Computed values

crystal  symmetry  case  theory  remark  result
Ta in place of one Ti atom 0.2 Å below the TiN(100) surface  -  -  rev-vdW-DF2  this method missed its lab check on pure metals; reference state: run without spin, though it may be magnetic  energy of segregation from the corresponding site 4.2 Å deep to this site (negative if favorable) -0.24 eV
the reaction MoHCp(CO)3* → MoH(cyclo[CCHCHCHCH])(CO)3* + H* on Mo(110) precovered with 11.4 O per nm²  -  1.75 nm² cell  harmonic transition-state theory on r2SCAN+rVV10//rev-vdW-DF2  the same calculation in rev-vdW-DF2 missed its lab check on clean surfaces' barriers; a bond is so stretched that an adsorbate may be little more than its pieces; it may split as it lands; the layer has a lower arrangement that the search missed; the barrier may be far too high, as the path may not begin at the reactant's lowest pose; may be too fast, as any rise to the separated fragments isn't counted  log10 of the forward rate constant in s⁻¹ at 200 °C -12.4; log10 of the forward rate constant in s⁻¹ at 300 °C -8.0; log10 of the forward rate constant in s⁻¹ at 400 °C -4.9
CO on Al-terminated γ-TiAl(110) with 13.9 N nm⁻² preadsorbed  -  in-plane cell area 1.37 nm²  rev-vdW-DF2  the surface itself rearranges; the layer rearranges into a higher form than its reference, and a lower one may exist; the layer has a lower arrangement that the search missed; may include a further rebuilding of the surface  shortest C–Ti bond length between adsorbate and surface 1.98 angstrom; shortest C–Al bond length between adsorbate and surface 2.08 angstrom; shortest O–Al bond length between adsorbate and surface 1.85 angstrom; r(C–O) within the adsorbate 1.48 angstrom
α-quartz SiO2  P3221  Zr on Si's site next to Zr on Si's site, charge +1, spin 1/2, about C1 symmetry, nucleus: Zr with 4 O at 1.91 to 2.10 Å, part of the defect, 2.1 Å from the atom with the most spin  hybrid DFT (HSE06)  the isotropic part is numerically unsure by about 3 MHz; the isotropic part lacks core polarization  ⁹¹Zr principal hyperfine coupling constant of smallest magnitude 7.18 MHz; intermediate-magnitude principal value of the ⁹¹Zr hyperfine tensor 20.6 MHz; zirconium-91 principal hyperfine coupling (largest in magnitude) 20.9 MHz
ZB AlN containing 4.17% boron and 4.17% gadolinium (cation basis)  -  unstressed, disorder represented by a single Al₄₄B₂Gd₂N₄₈ quasirandom cell  DFT-PBEsol  not checked against measurements  energy referenced to the wurtzite polymorph 50.4 meV per formula unit
the reaction Ru(C2H5)Cp(CO)2* → Ru(CH3CH)Cp(CO)2* + H* on Ru(0001) precovered with 5.0 C2H5 per nm²  -  1.59 nm² cell  harmonic transition-state theory on RPBE//rev-vdW-DF2  the layer rearranges into a higher form than its reference, and a lower one may exist; the search may have missed a lower arrangement of the layer; may be too fast, as any rise to the separated fragments isn't counted; the reactant is unbound in this method, so this means little  log10 of the forward rate constant in s⁻¹ at 200 °C 7.3; log10 of the forward rate constant in s⁻¹ at 300 °C 8.4; log10 of the forward rate constant in s⁻¹ at 400 °C 9.1
a-In-Zn-O (cation ratio In:Zn = 1:5)  -  Zn atom (bonded to 4 O; 2.32 Å from the defect) at an O vacancy (charge +2; the missing O was bonded to 1 In and 2 Zn; nearest metals In at 2.1 Å, Zn at 2.3 Å, Zn at 2.4 Å, Zn at 3.1 Å and Zn at 3.1 Å)  DFT (r2SCAN)  such values missed their lab check; a learned potential made the glass; the sign means little, as η is near 1  ⁶⁷Zn NMR quadrupolar coupling parameter C_Q 31.3 MHz; quadrupole asymmetry parameter η 0.90
scission of the Si–N bond of SiF₂–NH in the SiNx ring cluster SiF₂NH(SiH₂NH) by HF accompanied by H₃O⁺ in aqueous solution  -  associative mechanism, not the lowest pathway located, 3 additional explicit waters, preformed etchant complex at 1 mol/L  PBE0-D3(BJ)/SMD//B3LYP-D4  this method missed its lab check; a structure keeps a stray imaginary mode; ωB97M-V's Si-N barriers are far below those from measured etch rates  Gibbs energy of activation at 25 °C taken as the largest increase from the reactants or any preceding minimum 34.1 kJ/mol
Bi/Fe(100) (single adatom)  -  -  RPBE  -  adatom–Fe bond length (shortest) at the lowest-barrier diffusion transition state 2.64 angstrom; height above the topmost atom of the clean surface at the saddle point of the lowest-barrier hop 2.29 angstrom; QTAIM (Bader) charge at the saddle point of the lowest-barrier hop -0.21 e; size of the adatom's Hirshfeld spin moment at the activated state of the easiest hop 0.29 μB
Si₃H₈* → SiH₃SiH₂* + SiH₃* step on Si-terminated tetragonal-phase MoSi₂(112) at a C₆H₆ pre-coverage of 1.8 nm⁻²  -  in-plane cell area 1.65 nm²  RPBE//rev-vdW-DF2  not checked against measurements; an adsorbed state may be short-lived  reaction energy with each species adsorbed separately -0.72 eV
Pca2_1 Hf₀.₅Zr₀.₅O₂ (001) slab in vacuum (6 cation layers)  -  polar axis c, Hf and Zr in alternate planes, 1×2 cell, with 2 × (OH⁻ added on the positive face and H⁺ added on the negative face), doped with 1 N for O and 1 F for O per 53 Å² cell, dopants in the outermost cation layer at the polarization's positive face  PBEsol on r2SCAN+rVV10 geometries  the same calculation in r2SCAN+rVV10 missed its lab check; includes a lasting rearrangement of the host  dopant E_seg vs. mid-film position (favorable if negative) -1.469 eV per N
amorphous In-Ga-Zn oxide (In:Ga:Zn = 2:1:1)  -  nearest metal to an H on metal at an O vacancy holding one H (charge +1)  LAK on r2SCAN geometries  such values missed their lab check; a learned potential made the glass; some sites include a lasting rearrangement of the glass  ⁶⁷Zn QCC magnitude (C_Q), avg. of 7 sites where the metal is Zn 21.6 MHz; min abs(C_Q) of ⁶⁷Zn over 7 sites where the atom is Zn 15.8 MHz; ⁶⁷Zn NMR quadrupolar coupling magnitude abs(C_Q), highest of 7 Zn sites 32.4 MHz; SD (1σ) of abs(C_Q) for ⁶⁷Zn over 7 Zn sites 5.3 MHz; ⁶⁷Zn NQCC magnitude abs(C_Q), averaged over the 4 sites where it is bonded to 3 O and 1 H 18.4 MHz; ⁶⁷Zn NQCC magnitude abs(C_Q), averaged over the 3 sites where it is bonded to 4 O and 1 H 25.7 MHz
MoBr₄ + H₂O₂ → Mo(OOH)Br₃ + HBr (gas-phase protonolysis)  -  -  ωB97X-D3(BJ)  -  new Mo–O bond length in the first product 1.88 angstrom; Mayer bond order between the newly bonded Mo and O atoms in the first product 1.24; Hirshfeld partial charge on the Mo atom of the first product 0.55 e; new H–Br bond length in the second product 1.42 angstrom; Mayer bond order of the new H-Br bond in the second product 0.99
dimerized Si₀.₅Ge₀.₅(100)-(2×1) with all dimer atoms singly capped by hydrogen  -  etch step H2O2(g) → H2O (near the surface, with no covalent bond to it) + O (on the site's neighbour Ge and a further Ge), with the surface's Ge-Ge parted (the first reaction of H2O2 near the Si-Ge back bond of (*Ge)(*GeH)(*Si)SiH), near the site: one Ge that starts bonded to Si at 2.40, Ge at 2.43, Ge at 2.45 and Ge at 2.45 Å, 1.22 nm² cell  HSE06-D3(BJ)//r2SCAN+rVV10  not checked against measurements; a structure isn't fully relaxed; its electronic state is in doubt; one random arrangement of the alloy  E(product) − E(separated reactants) -1.08 eV
rutile (TiO₂)  -  Pd-for-Ti substitution (Pd_Ti), charge -1, spin 1/2, about D2h symmetry, nucleus: Ti with 6 O at 1.88 to 2.01 Å, 2.91 Å from the atom with the most spin, mean of 2 alike  hybrid DFT (HSE06)  -  spin-up minus spin-down electron count in the atom's Voronoi cell 0.017 electrons; d-orbital spin population in the atom's PAW sphere 0.018 electrons
a-In-Zn-O (cation ratio In:Zn = 5:1)  -  O atom (bonded to 4 In; 3.26 Å from the defect) at an O vacancy (charge 0; the missing O was bonded to 3 In; nearest metals In at 2.3 Å, In at 2.3 Å, In at 2.4 Å, In at 2.8 Å and In at 3.2 Å)  LAK on r2SCAN geometries  such values missed their lab check; a learned potential made the glass  C_Q (e²qQ/h) of ¹⁷O 1.83 MHz
cubic Sc2O3  Ia-3  Ga migration by the interstitial mechanism, path: the lowest for long-range travel, charge +3  DFT (r2SCAN)  a rival form or path lies close; it may have changed its form; not checked against measurements  Em at -2% biaxial (001) in-plane strain, most favourable orientation 1.437 eV; Em at +2% biaxial (001) in-plane strain, most favourable orientation 1.031 eV
amorphous InGaZnO4 (cooled at 270 K/ps)  -  metal with a share of the trapped electrons at an O vacancy holding one H (charge -1; with two electrons trapped on metals)  LAK ΔSCF on r2SCAN geometries  not checked against measurements; a learned potential made the glass; without the cell's charged background, about 0.2 eV higher per unit of positive charge; most sites may ionize in a larger cell; most sites include a lasting rearrangement of the glass; most sites are probably less stable than at charge +1  mean Zn 2p core-level binding-energy shift over 11 Zn sites (relative to the Zn mean in the defect-free film) -0.09 eV; lowest Zn 2p chemical shift from the mean zinc binding energy in the defect-free film (11 sites where the atom is zinc) -1.23 eV; Zn 2p BE shift vs. the defect-free film's Zn mean (highest of 11 sites occupied by Zn) 0.51 eV
Si–O bond cleavage in Si(OH)₂F-OSiH₃ (a cluster model of SiO₂) by HF in aqueous solution  -  1 additional explicit water molecule(s), etchant 1 mol/L, associative pathway  ωB97M-V/SMD//B3LYP-D4  this method missed its lab check; the change with temperature is unreliable  Gibbs energy of activation at 80 °C taken as the largest increase from the reactants or any preceding minimum 67.2 kJ/mol; log10(k_Eyring/s⁻¹) per bond at 80 °C with 1 mol/L etchant 2.9
monoclinic ZrO₂  No. 14  N-Ti pair (N_O–Ti_Zr), charge 0, spin 1/2, on the O site with 3 Zr at a mean 2.09 Å, about C1 symmetry, nucleus: O with 1 Ti at 1.86 Å and 2 Zr at 2.15 to 2.22 Å, 2.66 Å from the atom with the most spin  hybrid DFT (HSE06)  this charge is never the stable one  p contribution to the site's PAW-sphere spin magnetisation 0.048 electrons
the reaction H2* → 2 H* on Si-terminated tetragonal WSi2(112) precovered with 12.1 Si per nm²  -  1.24 nm² cell  harmonic transition-state theory on RPBE//rev-vdW-DF2  the surface itself rearranges  log10 of the forward rate constant in s⁻¹ at 200 °C -1.3; log10 of the forward rate constant in s⁻¹ at 300 °C 0.6; log10 of the forward rate constant in s⁻¹ at 400 °C 1.9; log10 of the site-normalized backward rate constant in s⁻¹ at unit coverages, 300 °C 0.4; log10 γ at 300 °C, γ = reaction probability per gas-surface collision -11.9
single Bi adatom at a close-packed step on vicinal Ni(100)  -  -  r2SCAN+rVV10  this method missed its lab check on barriers  diffusion barrier for hops on the terrace above the step 0.659 eV; step-edge diffusion barrier (hopping along the step's foot) 0.384 eV; step-edge crossing barrier for a downward hop, referenced to the adatom at the upper edge 1.160 eV; additional step-edge barrier for hopping down, taken as descent saddle energy minus terrace saddle energy 0.656 eV; downhill exchange barrier at the step, from the upper edge 0.996 eV; additional step-edge barrier for exchange descent, taken as descent saddle energy minus terrace saddle energy 0.492 eV
amorphous In-Ga-Zn oxide (In:Ga:Zn = 4:1:1)  -  In atom (bonded to 5 O; to 6 O without the defect; 2.51 Å from the defect) at an O vacancy holding one H (charge +1; as H on metal; the missing O was bonded to 3 In; nearest metals In at 2.1 Å, In at 2.3 Å, In at 2.5 Å, In at 3.1 Å and In at 3.2 Å)  DFT (r2SCAN)  not checked against measurements; a learned potential made the glass; without the cell's charged background, about 0.2 eV higher per unit of positive charge; with the core hole its sign may differ  initial-state indium 1s core-electron binding energy minus its mean value in the film without defects -0.17 eV; initial-state In 1s core-level binding energy shift relative to the same atom in the defect-free structure 0.42 eV
4H-SiC (P63mc) doped with 7.6×10²⁰ cm⁻³ Ti (1.56% of the C sublattice)  -  ordered neutral k-site dopants, 4 Si neighbors, undoped-host lattice (r2SCAN), site sym. m, w/o SOC  HSE06 on r2SCAN geometries  not checked against measurements  calculated mean energy of the lowest Ti d level in the gap (above the valence band edge) 1.11 eV; calculated bottom of the lowest Ti d level in the gap (above the valence band edge) 1.02 eV; calculated top of the lowest Ti d level in the gap (above the valence band edge) 1.26 eV; filling of the lowest Ti d level in the gap 100 %; share on Ti of the lowest Ti d level in the gap 45 %